We ran transition-state theory on r2SCAN+rVV10 on the reaction Si-Si + HCl → Si-Cl + H-Si of one molecule with one Si-Si bond in amorphous SiC:H dielectric whose H atomic fraction is 42% (represented by Si40C44H60) (at one 2.4 Å bond picked as typical, with the attacked Si bonded to 1 H, 1 C and 2 Si, and the leaving Si to 3 C and 1 Si at angles of 89°, 111° and 119° to the bond) (remark: not checked against measurements; the glass is a bond-switching model; other bonds change too; the highest of 2 saddles; no tunnelling or back reaction) and found that its common logarithm of the preexponential factor A in s⁻¹ (T = 900 °C, zero-point contribution included) is 12.3.
We ran transition-state theory on r2SCAN+rVV10 on the reaction Si-C + H2S → Si-SH + H-C of one molecule with one Si-C bond in a-SiCN:H (39 at.% H, Si36N22C28H54) (at one 1.92 Å bond picked for a low transition state, with the attacked Si bonded to 2 N and 2 C, and the leaving C to 1 H and 3 Si at angles of 93°, 102° and 146° to the bond) (remark: not checked against measurements; the glass is a bond-switching model; a higher saddle may lie on the way; no tunnelling or back reaction) and found that its common logarithm of the preexponential factor A in s⁻¹ (T = 25 °C, zero-point contribution included) is 11.4, its log10 of the rate constant in s⁻¹ from the pre-reaction complex at 400 °C is 3.0, its log10 of the rate in s⁻¹, normalized per bond, at the equilibrium gas loading for 1 bar and 400 °C is 0.0, its common logarithm of the preexponential factor A in s⁻¹ (T = 400 °C, zero-point contribution included) is 11.2, its log10 of the rate constant in s⁻¹ from the pre-reaction complex at 900 °C is 6.4 and its log10 of the rate in s⁻¹, normalized per bond, at the equilibrium gas loading for 1 bar and 900 °C is 2.4.